First-principles data

N_O with added F near the a-SiO2/a-InGaZnO4 interface, 6.5 Å into the a-InGaZnO4 from interface 1
functional: TASK
remark: one site in one model; a metastable level in HSE06; the glass itself may hold the carrier; includes a wider rearrangement of the stack; an unsure charge correction; the same calculation in HSE06 missed its lab check
(+3/+2) charge transition level above the a-InGaZnO4 VBM: 1.88 eV